r2SCAN predicts that Nb4GaC2 in No. 166 (+1% [11-20] uniaxial strain) has a V/N of 14.4 Å^3/atom.
MS-PBEl gives Pb2W2N5 in No. 12 a density of states N(E) averaged over approximately EF ± 0.2 eV of 0.357 states/eV per atom.
PBEsol gives CdZrN2 in No. 141 an electron effective mass m* of 0.22 m_0.
PET-MAD-S 1.6 (machine-learned potential) gives CsMgIrCl6 in No. 149 a ΔEf of -1.57 eV/atom.
PET-OMat-S (machine-learned potential) predicts that CoNiAl2 in No. 51 has a bulk elastic modulus of 164 GPa.
PBEsol gives Mg4HfZrFe2Rh8 in No. 139 a unit-cell parameter a of 6.167 Å, a lattice parameter c of 12.41 Å, a crystal density of 9.160 g cm⁻³ and an avg. NN distance rNN of 2.655 Å.
PBEsol predicts that AgCuCoSn in Pmmm has a lowest ω_opt(Γ) (< 0 if imaginary) of 78.14 1/cm.
HSE06 predicts that MgAuSb in No. 216 (under biaxial strain of +2% in the (001) plane) has a V/N of 22.9 Å^3/atom.
PBEsol+DMFT gives Cu2Sb-type MnAlGe in No. 129 a maximum PM-phase persistent d-shell moment of 1.806 μB and a maximum short-time (τ = 0) d-shell moment of 2.489 μB.
HSE06+D3 predicts that SrSb4O6Br2 in No. 139 has a V/N of 17.9 Å^3/atom.
LDA predicts that CI3F3Sn in No. 12 (remark: doubtful) has a harmonic mean of the directional hole effective masses of 1.388 m_0.
r2SCAN predicts that V2Au in C2/m has a density of states N(E) averaged over approximately EF ± 0.2 eV of 0.941 states/eV per atom, a modulus of rigidity (Hill average) of 60.49 GPa, an E_VRH of 163.6 GPa, a VRH Poisson's ratio of 0.352, an isotropic aggregate VP of 4.836 km/s and a transverse elastic wave velocity in the polycrystal of 2.311 km/s.